DFT results

Formula	Symmetry	Case	Method	Remark	Result
aluminium tantalate	Cmc21	at 5 GPa	DFT-PBE	doubtful	effective mass of electrons 2.18 m0
LaYSc2O6	P-3m1	-1% biaxial strain in the (0001) plane	MACE-MPA-0 (machine-learned potential)	-	strain energy 2.013 meV per atom; mean in-plane stress σ_∥ (positive = tensile) -2.229 GPa
Fe4Co	R-3m	-3.6% biaxial strain in the (0001) plane, other dimensions held	EAM (force field)	-	strain energy 32.85 meV per atom; mean in-plane stress σ_∥ (positive = tensile) -14.23 GPa
HfSi2C3	Imm2	-	DFT-PBE	-	enthalpy of formation 0.28 eV atom⁻¹